First-principles data

clean Ru(0001), surface Ru atom (bonded to 9 Ru, and to N of the adsorbate; 0.1 Å above the adsorbate-free surface's top heavy atom; one of 3 alike) beside reacted W(NtBu)2(NMe2)2 (split into C10H24N3W (on Ru) and C2H6N (on Ru)), coverage 0.63 per nm² by RPBE ΔSCF on r²SCAN+rVV10 geometries (remark: its lab check passed, but had no case like this; other products may be lower) => Fermi-referenced Ru 3d5/2 XPS binding energy calibrated to a single measured peak 279.87 eV, ruthenium 3d5/2 core-electron binding energy shift (ΔCEBE) from the same level in the substrate -0.13 eV
bare, unpassivated (110) RuAl, surface Ru atom (bonded to 6 Al and 4 Ru, and to 2 C of the adsorbate; 0.2 Å above the adsorbate-free surface's top heavy atom) beside reacted tricarbonyl(2,3-dimethylbutadiene)ruthenium (split into C8H10O2Ru (on Al and Ru) and CO (on Ru)), coverage 1.00 per nm² by RPBE ΔSCF on r²SCAN+rVV10 geometries (remark: its lab check passed, but had no case like this; its calibration, in a metal, may not carry over; other products may be lower) => Fermi-referenced Ru 3d5/2 XPS binding energy calibrated to a single measured peak 279.39 eV